Simulation summary

We ran HSE on Mg on Hf's site in HfO2 (Pca21) (charge -1, spin 1/2, about C1 symmetry, nucleus: Hf with 7 O at 2.02 to 2.24 Å, 2.24 Å from the atom with the most spin) (remark: this charge is never the stable one; the electron may be partly the host's own) and found that its spin-up minus spin-down electron count in the atom's Voronoi cell is -0.010 electrons, its spin-up minus spin-down p occupation in the atom's PAW sphere is -0.001 electrons and its d-orbital spin population in the atom's PAW sphere is -0.010 electrons.
We ran PBEsol on HSE06 geometries on the Pt-Bi pair (Pt$_\text{Si}$–Bi$_\text{Si}$) in diamond cubic Si (Fd$\bar{3}$m) (charge 0, spin 1/2, about Cs symmetry, nucleus: Si with 3 Si at 2.34 Å and 1 Bi at 2.63 Å, 4.43 Å from the atom with the most spin) (remark: the ground state is unsure) and found that its spin-up minus spin-down electron count in the atom's Voronoi cell is 0.062 electrons.
When Pd replacing Si in 4H-SiC (4H polytype, charge -2, spin 1, on the hexagonal site of Si, about C3v symmetry, nucleus: Pd with 4 C at 2.09 to 2.14 Å, part of the defect and with the most spin) is calculated with PBEsol on HSE06 geometries (remark: the ground state is unsure), the spin-up minus spin-down electron count in the atom's Voronoi cell is 0.637 electrons.
We ran DD-PBE0 on HSE06 geometries on the Zr-F pair (Zr$_\text{La}$–F$_\text{O}$) in hexagonal La$_2$O$_3$ (charge +1, spin 1/2, on the O site with 6 La at a mean 2.73 Å, about C1 symmetry, nucleus: La with 6 O at 2.32 to 2.66 Å and 1 F at 2.76 Å, 4.08 Å from the atom with the most spin) and found that its spin-up minus spin-down electron count in the atom's Voronoi cell is 0.006 electrons.
When Sc on Zr's site in monoclinic ZrO2 (P21/c) (charge 0, spin 1/2, about C1 symmetry, nucleus: Sc with 7 O at 2.06 to 2.35 Å, part of the defect, 2.2 Å from the atom with the most spin) is calculated with DD-PBE0 on HSE06 geometries (remark: a lower, rearranged state exists), the spin-up minus spin-down electron count in the atom's Voronoi cell is -0.009 electrons.
When the vacancy-B pair (V$_\text{O}$–B$_\text{Si}$) in HfSiO$_4$ (I4$_1$/amd) (charge 0, spin 1/2, about Cs symmetry, nucleus: Hf with 7 O at 2.10 to 2.26 Å, with the most spin) is calculated with HSE, the spin-up minus spin-down electron count in the atom's Voronoi cell is 0.330 electrons, the s contribution to the site's PAW-sphere spin magnetisation is 0.006 electrons, the spin-up minus spin-down p occupation in the atom's PAW sphere is 0.009 electrons and the d-orbital spin population in the atom's PAW sphere is 0.163 electrons.
We ran DD-PBE0 on HSE06 geometries on the Ta-La pair (Ta$_\text{Hf}$–La$_\text{Hf}$) in ordered Hf$_{0.5}$Zr$_{0.5}$O$_2$ (Pc) (polar orthorhombic phase, Hf and Zr in alternate (001) planes, charge +1, spin 1/2, about C1 symmetry, nucleus: Ta with 7 O at 1.87 to 2.27 Å, part of the defect, 3.75 Å from the atom with the most spin) (remark: a lower, rearranged state exists) and found that its spin-up minus spin-down electron count in the atom's Voronoi cell is 0.000 electrons.
When the H-Cd pair (H$_\text{i}$–Cd$_\text{Ga}$) in zinc blende GaP (F$\bar{4}$3m) (charge -1, spin 1/2, about C3v symmetry, nucleus: P with 3 Ga at 2.32 to 2.33 Å and 1 Cd at 2.50 Å, 5.6 Å from the atom with the most spin, mean of 3 alike) is calculated with HSE (remark: this charge is never the stable one), the spin-up minus spin-down electron count in the atom's Voronoi cell is 0.020 electrons, the s contribution to the site's PAW-sphere spin magnetisation is 0.002 electrons, the spin-up minus spin-down p occupation in the atom's PAW sphere is 0.006 electrons and the d-orbital spin population in the atom's PAW sphere is 0.001 electrons.